DFT results

crystal  space group  system  theory  electron work function [eV]
Au$_{6}$SrGe(11$\bar{2}$0) surface  R$\bar{3}$m, #166  10.3 Å film  HSE06  4.6